DFT results

| compound | space group | case | method | remark | nearest-neighbour distance d$_{NN}$ of Sc (neighbour: Se), charge -2 [angstrom] | Δr(Sc) from the lattice site, q = -2 [angstrom] |
|---|---|---|---|---|---|---|
| monoclinic As2Se3 | P21/c | Sc on As's site, on the 4e site with 3 Se neighbours at a mean 2.42 Å | DD-RSH-CAM | this charge state isn't settled | 2.63 | 0.64 |